Simulation summary

Ca₃Ag₂Al₄ [C2/m] | r2SCAN | DOS(E_F): 0.41 per eV per atom
V₂FePt [P4/mmm] | r2SCAN | magnetization M: 0.2 μB/atom